DFT results

compound	space group	system	method	remark	result	measured
W-Pt-Cd compound WPtCd	P4/nmm	+3% equibiaxial strain in (001), other strain components zero	WC	-	N(E) within ~0.2 eV of E_F 0.539 states/eV per atom	-
Pt-Ni-Ga compound Pt₂NiGa	P4/mmm	-	optB88-vdW	-	N(E) within ~0.2 eV of E_F 0.806 states/eV per atom; average electron speed at the Fermi level 2.865 10⁵ m/s; spin polarisation near the Fermi level -17.84 %; largest on-site spin moment 0.449 Bohr magnetons	-
In2B3As2Sb3	Imm2	-	AM05	-	N(E) within ~0.2 eV of E_F 0.197 states/eV per atom	-
delta-Sb₂Te	-	uniaxial ε_[11̄00] = +1.6%, ε_⊥ = 0	LDA	-	N(E) within ~0.2 eV of E_F 0.084 states/eV per atom; elastic strain energy 2.109 meV per atom; axial stress under uniaxial loading (tensile positive) 1.411 GPa	-
ordered Ba₀.₅Sr₀.₅Cu	P4/mmm	at the lattice parameters of BaSrZn₂	rMS-RPBEl	-	N(E) within ~0.2 eV of E_F 0.919 states/eV per atom; average electron speed at the Fermi level 4.149 10⁵ m/s	-
ordered Hf₀.₅Zr₀.₅STe	Cm	-	rVV10	-	N(E) within ~0.2 eV of E_F 0.127 states/eV per atom	-
ordered Cd₀.₈Zn₀.₂Se	R3̄m	at the lattice parameters of Mg₄ZnSe₅	PBEsol	-	N(E) within ~0.2 eV of E_F 0.281 states/eV per atom	-
yttrium gallium aluminum carbide Y₂GaAlC	P4/mmm	-	WC	-	N(E) within ~0.2 eV of E_F 0.258 states/eV per atom	-
Zr2Al	I4/mcm	-	LAK	-	N(E) within ~0.2 eV of E_F 0.975 states/eV per atom	-
dysprosium iridium silicide DyIrSi₃	I4mm	+2% strain applied along the [100] axis	PBEsol	-	N(E) within ~0.2 eV of E_F 1.632 states/eV per atom; spin polarisation near the Fermi level -84.00 %; largest on-site spin moment 4.661 Bohr magnetons; elastic strain energy 3.486 meV per atom; axial stress under uniaxial loading (tensile positive) 3.244 GPa	unstrained DyIrSi3 (I4mm): ordered moment 8.7 μB (for Dy, average moment, incommensurate modulated structure, 161Dy Mossbauer)
Ta-Ir-Cu compound TaIrCu₄	F4̄3m	-	LDA	-	N(E) within ~0.2 eV of E_F 0.241 states/eV per atom	-
Ti-Cu-Sn compound TiCu₂Sn	P4/mmm	at the lattice parameters of TiCu₂Ge	HSE06	-	N(E) within ~0.2 eV of E_F 0.304 states/eV per atom; average electron speed at the Fermi level 5.949 10⁵ m/s	-
Ta2MoNi	P4/mmm	-	PBEsol	-	N(E) within ~0.2 eV of E_F 0.907 states/eV per atom; average electron speed at the Fermi level 3.353 10⁵ m/s; Hill shear modulus 73.66 GPa; VRH Young's modulus 199.8 GPa; elastic stiffness coefficient c11 370.1 GPa; elastic stiffness coefficient c12 185.5 GPa	-
vanadium niobium carbide V₂NbC₂	C2/c	-	r2SCAN+SOC	-	N(E) within ~0.2 eV of E_F 0.517 states/eV per atom	-
Cd2Fe3Si	R-3m	+2.4% biaxial strain in the (0001) plane	HSE06	-	N(E) within ~0.2 eV of E_F 0.269 states/eV per atom; spin polarisation near the Fermi level -42.70 %; largest on-site spin moment 3.024 Bohr magnetons; mean in-plane stress σ_∥ (positive = tensile) 4.941 GPa	-
TaAl2	P6/mmm	on the lattice of ZrAl2	r²SCAN	-	N(E) within ~0.2 eV of E_F 0.993 states/eV per atom; average electron speed at the Fermi level 3.667 10⁵ m/s	-
Al-Co compound Al₃Co₂	P3̄m1	-	LDA	-	N(E) within ~0.2 eV of E_F 0.783 states/eV per atom	-
Ti-Ir-Zn compound TiIrZn₂	F4̄3m	-	LAK	-	N(E) within ~0.2 eV of E_F 0.723 states/eV per atom; average electron speed at the Fermi level 3.451 10⁵ m/s	-
Cu-Zn-Al compound Cu₄ZnAl	C2/m	+1.5% isotropic strain within the (100) plane	r²SCAN	doubtful: it relaxed to a cell whose proportions differ from the given one's by over 8%	N(E) within ~0.2 eV of E_F 0.255 states/eV per atom; elastic strain energy 2.690 meV per atom; mean in-plane stress σ_∥ (positive = tensile) 2.549 GPa	-
ZnCuTeF	P4/nmm	-	r²SCAN	-	N(E) within ~0.2 eV of E_F 0.279 states/eV per atom	-
NiAs-type niobium monosulfide	P6₃/mmc	-	r2SCAN+SOC	-	N(E) within ~0.2 eV of E_F 0.629 states/eV per atom	-
Ir-Ga-Al compound Ir₃Ga₂Al	P4/mmm	-	BEEF-vdW	-	N(E) within ~0.2 eV of E_F 0.387 states/eV per atom	-
hafnium tantalum niobium carbide HfTaNbC₃	I4mm	-	MS-PBEl	-	N(E) within ~0.2 eV of E_F 0.303 states/eV per atom	-
Heusler ScPd₂Sn	-	+3% strain applied along the [001] axis	LDA	-	N(E) within ~0.2 eV of E_F 0.504 states/eV per atom; average electron speed at the Fermi level 4.743 10⁵ m/s	-